Simulation summary

amorphous oxide with a metal composition of In:Ga:Zn = 10:1:1, O atom (bonded to 4 In at 2.25 to 2.40 Å), pristine structure from quench run 6
functional: r2SCAN with semicore states
remark: such values missed their lab check; a learned potential made the glass
quadrupole coupling C_Q of ¹⁷O: -3.08 MHz